First-principles data

| compound | space group | system | method | remark | result |
|---|---|---|---|---|---|
| N8Si5Ti | I-4 | P = 3 GPa | LDA | doubtful | CBM effective mass 3.00 m_0 |
| tetradymite-type Sb2SeTe2 | R-3m | +0.8% biaxial strain in the (0001) plane | PBE+D3(BJ) | - | lowest Γ-point phonon frequency excluding acoustic modes (imaginary reported as negative) 49.35 cm^-1 |
| GeS4Y2 | I-4m2 | +1.5% [001] uniaxial strain | MACE-MPA-0 (machine-learned potential) | - | strain energy 1.960 meV per atom; σ (uniaxial, tension positive) 1.698 GPa |
| CdPbSeTe | R3m | ε = +3% along [11-20], all other strain components zero | r²SCAN | - | strain energy 5.477 meV per atom; σ (uniaxial, tension positive) 2.098 GPa |
| AuCuSb4Y2 | P-4m2 | biaxially strained by +1% in the (001) plane | GGA-PBEsol | - | unit-cell edge length a 4.338 Å; unit cell dimension c 9.703 Å; ρ_calc 8.417 g/cm3; mean NN distance 2.935 Å; shortest bond length from Cu to its first coordination sphere 2.760 Å; distance from Cu to its farthest first-shell neighbor 3.266 Å |
| Fe2MnNi2 | I4mm | ε = +2% along [001], all other strain components zero | GGA-PBE | - | DOS within ~0.2 eV of EF 1.310 states/eV per atom; degree of spin polarisation around EF 4.25 %; largest atomic spin magnetic moment 2.372 Bohr magnetons; strain energy 3.962 meV per atom; σ (uniaxial, tension positive) 5.968 GPa |
| InO3Sc | P3m1 | keeping the YScO3 lattice | LAK | - | CBM effective mass 0.34 m_0 |
| Br3CsCu2 | Cmcm | - | SevenNet-0+D3(BJ) (machine-learned potential) | doubtful: it relaxed to a cell whose proportions differ from the given one's by over 8% | formation energy per atom -0.94 eV atom⁻¹ |